DFT results

formula  system  functional  S-H distance (bond that the reaction breaks) [Å]  S-H Mayer bond order (bond that the reaction breaks)  Rh-S distance (bond that the reaction forms) [Å]  Rh-S Mayer bond order (bond that the reaction forms)  Rh-H distance (bond that the reaction forms) [Å]  Rh-H Mayer bond order (bond that the reaction forms)
pre-reactive complex for the oxidative addition reaction RhCl(CO)2 + H2S → RhH(SH)Cl(CO)2 in the gas phase  2S+1 = 1  ωB97X-D3(BJ)  1.35  0.94  2.39  0.56  2.85  0.00